Calculated properties

[GFN1-xTB (tight binding)] Si3Ge2Sn in P3m1, uniaxial [0001] strain of +1%: volume = 24.2 Å³/atom